Simulation summary

Task: estimate the r²SCAN result for a substitutional Pb impurity at the In site (PbIn) in zinc-blende InP (q = +1).
Answer: Pb–P distance to the 4 nearest P neighbors 2.62 angstrom and radial force constant kr between Pb and each of its 4 nearest P neighbours 5.3 eV/Å²